According to r2SCAN, Gd$_{2}$OsIr$_{3}$ in R$\bar{3}$m has a density of 16.52 g/cm³, an energy above competing phases of 8 meV/atom, a cohesive energy of 6.93 eV/atom and a states at Fermi level of 0.62 per eV per atom.